DFT results

According to MACE-MPA-0 (machine-learned potential), NbV3O8 (Cmmm) (+2.25% shear strain between [001] and [010]) has a strain energy Es of 1.441 meV per atom and a τ of 1.875 GPa. According to DFT-PBE, HgNi2Si (P4/mmm) (at 8 GPa) (remark: without LO-TO splitting) has a highest optical phonon frequency at Γ of 335 cm⁻¹. According to SCAN, Fe4Mn (I4/mmm) (biaxial ε∥ = +2%, (001) plane) has a DOS within ~0.2 eV of EF of 0.747 states/eV per atom, a spin polarization around the Fermi energy of -53.89 % and a largest local spin magnetic moment μ_spin of 3.117 μ_B. At the PW91 level, CsCl-type ruthenium monosilicide (remark: doubtful) shows a DOS within ~0.2 eV of EF of 0.142 states/eV per atom.